DFT results

CHA-type SiGeO4 with 0 CH2 bridges by our DFT code (rVV10) => K (uniform strain) 23.7 GPa, static permittivity 3.62, BE of H₂O 44.1 kJ/mol
tetragonal Ir₇Al in P4/mmm, No. 123 by r²SCAN => theoretical density 20.15 g/cc, E_coh per atom 6.89 eV per atom, electronic density of states at the Fermi level N(E_F) 0.649 per eV per atom
tetragonal La₃Zr₂N₆ in I4/mmm, No. 139 by r²SCAN => average volume per atom 16.3 Å³ per atom
triclinic MgNiSb₂F₁₆ in P1̄, No. 2 by HSE => calculated E_g^dir 3.15 eV
MgZrCu2Sn2 in P-4m2, (001) surface by PET-MAD => E_ads(H₂, molecular) (MLIP energies and geometries) -0.35 eV
4H-SiC, doped with 10^19.45 cm⁻³ B, grown at 2200 °C with anion share 1 and 10^−1 bar of hydrogen by VASP (PBEsol) (remark: hydrogen from H2 or its compound with the anion, whichever gives it the lower chemical potential) => log₁₀(p/cm⁻³) 18.67, log10 of the compensating charge density in cm⁻³ 15.77, dopant chemical potential relative to saturation -0.497 eV
Pt5AgP in P4/mmm by r2SCAN+rVV10 => average volume per atom 15.3 Å³ per atom
orthorhombic sodium tetrafluoroantimonate in Cmm2, No. 35 by r²SCAN => theoretical density 3.60 g/cc; vs experiment: NaSbF4 (P21/c): density 3.85 g/cm³ (calculated from measured unit cell, X-ray cell)
InTiAsO6 in P312 by r²SCAN => theoretical density 5.68 g/cc, E_coh per atom 5.14 eV per atom
Y2O2Te in P-3m1 by HSE => enthalpy of formation -3.05 eV per atom
cubic calcium indate in Fd3̄m, No. 227, ion: Ca, by: vacancy, directions: 3 by r2SCAN (on a learned potential's structures, which DFT didn't relax again where its forces were small, with any size correction from that potential's own relaxations) => activation barrier for calcium vacancy migration in three dimensions 0.52 eV
B6As in R-3m by HSE06+D3 => average volume per atom 8.9 Å³ per atom
GaAs, doped with 10^17.4 cm⁻³ Zn, grown at 400 °C with anion share 0.5 by VASP (PBEsol with hybrid band edges) (remark: an upper limit) => log10 of the compensating charge density in cm⁻³ 12
orthorhombic CeEuRu₆B₄ in Pmmm, No. 47 by r²SCAN => enthalpy of formation -0.45 eV per atom
silicon dimer functionalized with H₃C– (left) and –CH₃ (right) at a strain of −0.5% by Quantum ESPRESSO (PBE, equivalent core) => Si 2p chemical shift for the right-hand atom 0.38 eV
MgPtAu in Pnma by r²SCAN => E_coh per atom 4.19 eV per atom, electronic density of states at the Fermi level N(E_F) 0.333 per eV per atom